At the HSE06 ΔSCF on r2SCAN+rVV10 geometries level, a surface Al atom (bonded to 2 F and O, and to 2 F of the adsorbate; level with the adsorbate-free surface's top heavy atom) beside reacted MoF6 (turned into F6MoO (with O from the slab, on Al)) on amorphous Al2O3 with 7.2 F per nm² (coverage 0.90 per nm²) (remark: its lab check passed, but had no case like this; one small patch, and a learned potential made the glass; the surface is metastable, as it has a lower form; other products may be lower) shows a core-level Al 2p3/2 binding-energy shift (relative to the substrate's own line) of 0.64 eV.